compound  system  method  remark  result
a-SiO2/a-InGaZnO4 stack  In atom (bonded to 4 O at 1.95 to 2.19 Å; 3.0 Å from the defect's centre; 0.4 Å into the amorphous SiO2 from the interface) at an O vacancy with added F (charge +1; 1.3 Å into the amorphous InGaZnO4 from the interface) in a stack  r2SCAN ΔSCF on HSE06 geometries  atoms' shifts narrowly missed their lab check; one small model of the interface; includes a wider rearrangement of the stack; includes this model's interface dipole  core-level shift (CLS) of In 3d from its mean binding energy inside the pristine (defect-free) amorphous InGaZnO4 0.94 eV
monoclinic gallia  vacancy on the gallium sublattice, Ga site with O coordination number 4 and average bond distance 1.84 Å, supercell moment 1 μB for charge -2, 0 μB for charge -3, metastable atomic arrangement for charge -3  HISS  one charge is never the lowest (negative U); an unsure charge correction; the host also self-traps holes; from an extrapolated curve; such barriers missed their lab check, and real ones can be far lower  hole capture barrier Eb (classical, CCD, initial charge state q = -3) 0.58 eV